Calculated properties

We ran a mean-field microkinetic model on rev-vdW-DF2 (worse than guessing on published processes) on thermal ALD of RuAl on Al-terminated RuAl(100) from Ru(acac)3, then AlH3(N(CH3)3) (doses: 10 Pa for 2 s then 100 Pa for 10 s, with 5 s purges, acac: acetylacetonate) (remark: this model missed its lab check; the model has no sink for the precursor's carbon, so any that stays limits growth; some by-products' volatility is assumed; saturation is unsure, as dense layers rebuild the surface; by-products leave only because the model's crowding weakens their binding; self-limited growth, off the film's composition, with solid Al2O3 favoured; not yet steady) and found that its net Al deposition per ALD cycle at 100 °C is 0.00 atoms/nm² and its net Ru deposition per ALD cycle at 100 °C is 1.0 atoms/nm².
When thermal ALD of TiAl on Al-terminated γ-TiAl(110) from TiF4, then Al(CH3CH(CH2)CH3)3 (doses: 10 Pa for 2 s then 100 Pa for 10 s, with 5 s purges) is calculated with a mean-field microkinetic model on r²SCAN+rVV10//rev-vdW-DF2 (worse than guessing on published processes) (remark: this model missed its lab check; saturation is unsure, as dense layers rebuild the surface; the slab's lower magnetic state isn't used; growth, off the film's composition, with solid C favoured; the co-reactant alone keeps depositing its own metal; the outcome rests on a by-product's vapour pressure, which is very unsure), the net Al deposition per ALD cycle at 400 °C is 11 atoms/nm² and the net Ti deposition per ALD cycle at 400 °C is 3.4 atoms/nm².